a-SiO2 slab with 4.1 surface OH per nm², reaction Mo(CO)6 → Mo(CO)5* + CO at a full inhibitor layer of 1,3-dimethylimidazol-2-ylidene (bound by IMe + H* → C5H9N2*; 0.7 per nm²), 1.45 nm² of surface per supercell by ωB97M-V//r2SCAN+rVV10 (remark: not checked against measurements; one patch of a glass that a learned potential made; the slab has a lower form) => reaction energy from the separated reactants to the adsorbed products -0.33 eV, reaction energy from the separated reactants to the separated products -0.12 eV
*CHCHC(CC)CHCHCC + *O → *CCHC(CC)CHCHCC + *OH on Ru(0001) by rev-vdW-DF2 (remark: not checked against measurements) => ΔEr (each adsorbed species calculated separately) 0.42 eV
otherwise clean Si(001)-2×1, with one Ga atom just under the site, reaction H* + H* → H2(g) (recombinative desorption) at the two atoms of one dimer (Si-H and Si-H), 2.36 nm² cell by RPBE//r2SCAN+rVV10 (remark: not checked against measurements) => net reaction energy to the desorbed, separated products 1.63 eV, ΔEr to the adsorbed product state, prior to desorption 1.65 eV, energy required to desorb the gaseous product -0.02 eV
SiH2Br* → SiH2* + Br* on the Si-terminated (10-11) surface of hexagonal MoSi2 by r2SCAN+rVV10//rev-vdW-DF2 (remark: not checked against measurements; the surface itself rearranges) => ΔEr (each adsorbed species calculated separately) -0.88 eV
β-Si3N4(0001) surface terminated with 6.0 OH nm⁻² and 6.0 NH nm⁻², reaction Mo(cht)(CO)3 → Mo(cht)(CO)2* + CO (Mo(cht)(CO)3 = tricarbonyl(cycloheptatriene)molybdenum), 1.50 nm² of surface per supercell by HSE06-D3(BJ)//r2SCAN+rVV10 (remark: not checked against measurements; the slab has a lower form) => reaction energy from the separated reactants to the adsorbed products 0.28 eV, reaction energy from the separated reactants to the separated products 0.48 eV, energy of desorption of the volatile product 0.20 eV
CCCHCHCHCHCHO(a) → CHCHCHCHCHCC(a) + O(a) on the Cu(111) facet by rev-vdW-DF2 (remark: not checked against measurements) => ΔEr (each adsorbed species calculated separately) 0.89 eV
the reaction AlClI2* → AlI2* + Cl* on Al/Rh-terminated RhAl(110) by r2SCAN+rVV10//rev-vdW-DF2 (remark: this method puts whole depositions too far uphill; a pose with a barely broken bond is lower) => ΔEr (each adsorbed species calculated separately) -0.04 eV
CH2N(a) → CH2(a) + N(a) on the Ni(111) facet by rev-vdW-DF2 (remark: not checked against measurements) => ΔEr (each adsorbed species calculated separately) 0.33 eV
SiClCH3(ads) → SiCH3(ads) + Cl(ads) on Si-terminated CoSi2(111) by RPBE//rev-vdW-DF2 (remark: not checked against measurements) => ΔEr (each adsorbed species calculated separately) -0.05 eV
pristine TiN(100) surface, reaction RuO4 → RuO3* + O* (dissociative adsorption), slab model with a 1.16 nm² lateral cell by rev-vdW-DF2//r2SCAN+rVV10 (remark: not checked against measurements; other bonds change too) => E_rxn (product vs. separated reactants) -6.37 eV
surface reaction cyclo[CH(SiH)CHCHCHCH]* → cyclo[CH(Si)CHCHCHCH]* + H* over the Si-terminated (10-12) plane of TaSi2 by r2SCAN+rVV10//rev-vdW-DF2 (remark: not checked against measurements) => ΔEr (each adsorbed species calculated separately) -0.27 eV
AlClI(a) → AlI(a) + Cl(a) on IrAl(110)-Al/Ir by r2SCAN+rVV10//rev-vdW-DF2 (remark: this method puts whole depositions too far uphill) => ΔEr (each adsorbed species calculated separately) 0.30 eV
MoF3(a) → MoF2(a) + F(a) on the Mo(110) facet by rev-vdW-DF2 (remark: this method puts whole depositions too far uphill) => ΔEr (each adsorbed species calculated separately) -0.44 eV
otherwise H-terminated 4H-SiC(000-1) with bilayer steps, reaction H2O(g) → OH* + H* (dissociative adsorption) at two neighbouring atoms of a step's edge (bare Si and bare Si), slab model with a 2.62 nm² lateral cell by ωB97M-V//r2SCAN+rVV10 (remark: not checked against measurements; a structure isn't fully relaxed; its electronic state is in doubt) => E_rxn (product vs. separated reactants) -4.52 eV
(100) silicon with a 2×1 dimer reconstruction and every dimer atom singly Cl-terminated, etch step (*Si)2(*SiCl)Si• + ClF3(g) → (*Si)2(*SiCl)SiF + ClF2(g) (the dangling bond taking F from ClF3), simulation box with 1.18 nm² in-plane area by RPBE//r2SCAN+rVV10 (remark: not checked against measurements; other bonds change too) => E(adsorbed products) − E(separated reactants) -5.16 eV
MoO(NH2)Cl4*-to-MoO(HCl)(NH)Cl3* conversion on Mo/N-terminated beta-Mo2N(001) by r2SCAN+rVV10//rev-vdW-DF2 (remark: this method puts whole depositions too far uphill; may include the slab's own magnetism) => ΔEr (each adsorbed species calculated separately) 1.29 eV
*IrCl3 + *Si → *IrCl2 + *SiCl on Ir(111) by optB88-vdW//rev-vdW-DF2 (remark: this method puts whole depositions too far uphill; a bond is so stretched that an adsorbate may be little more than its pieces) => ΔEr (each adsorbed species calculated separately) -0.82 eV
amorphous Al2O3 with 7.2 OH per nm², reaction Mo(cht)(CO)3 → Mo(cht)(CO)2* + CO (Mo(cht)(CO)3 = tricarbonyl(cycloheptatriene)molybdenum), 1.11 nm² cell by rev-vdW-DF2//r2SCAN+rVV10 (remark: not checked against measurements; one patch of a glass that a learned potential made; the slab has a lower form) => reaction energy from the separated reactants to the adsorbed products -0.07 eV, reaction energy from the separated reactants to the separated products 0.20 eV, energy of desorption of the volatile product 0.28 eV
reaction Co(iPr-amd)2* + H* → Co(iPr-amd)* + HiPr-amd* on Co/Si-terminated CoSi(100), HiPr-amd: N,N'-diisopropylacetamidine, iPr-amd: N,N'-diisopropylacetamidinate by rev-vdW-DF2 (remark: this method puts whole depositions too far uphill; close to its periodic image, so may depend on the cell's size) => ΔEr (each adsorbed species calculated separately) -0.53 eV
reaction CH3N(C)CCHN(CH2)CH2* → CH2N(CH2)CHC* + CH3NC* on Ni-terminated δ-Ni2Si(100) (axes b < a < c) by r2SCAN+rVV10//rev-vdW-DF2 (remark: not checked against measurements) => ΔEr (each adsorbed species calculated separately) -0.30 eV
Si0.5Ge0.5(100)-(2×1), with one Cl on each dimer atom, etch step (*Si)GeCl3 + Cl2(g) → *SiCl + GeCl4(g) (Cl2 breaking the last Ge-Si back bond; once the site has reacted with 2 Cl2), at a site where one Ge atom starts bonded to Cl at 2.17, Cl at 2.17, Cl at 2.17, Si at 2.52 Å, 1.22 nm² cell by HSE06-D3(BJ)//r2SCAN+rVV10 (remark: not checked against measurements; includes the strain of a crowded layer; one random arrangement of the alloy) => reaction energy from the separated reactants to the separated products -3.41 eV
*CoCl2 + *B → *CoCl + *BCl on Co(0001) by rev-vdW-DF2 (remark: this method puts whole depositions too far uphill) => ΔEr (each adsorbed species calculated separately) -0.17 eV
bare rutile TiO2(110), etch step HBr(g) → Br (on 1 Ti) + H (on 1 O) (HBr splitting its H-Br bond, starting over Ti and O), 1.15 nm² cell by RPBE//r2SCAN+rVV10 (remark: not checked against measurements; sensitive to the slab's thickness) => product energy with respect to the separated reactants -0.74 eV
Al(CH3)2Cl(a) → Al(CH3)2(a) + Cl(a) on the W(110) facet by optB88-vdW//rev-vdW-DF2 (remark: this method puts whole depositions too far uphill) => ΔEr (each adsorbed species calculated separately) -0.26 eV